Simulation summary

compound & symmetry & functional & theoretical energy band gap [eV] \\
\hline
orthorhombic Au$_6$P$_{12}$Si$_3$Sn$_7$ & Cmm2, orthorhombic & HSE & 0.56 \\